Computed values

We ran r²SCAN on RhSbAs (P21/c) and found that its E(VB) − E(VB−1) is 0.00 eV.
When Rb2KF3 (Immm) is calculated with r²SCAN, the E(VB) − E(VB−1) is 0.00 eV.
We ran r2SCAN+rVV10 on C15H11NO3S (P-1) and found that its E(VB) − E(VB−1) is 0.04 eV.
When CuAl2Se3I (Cm) is calculated with r2SCAN+rVV10, the E(VB) − E(VB−1) is 0.36 eV.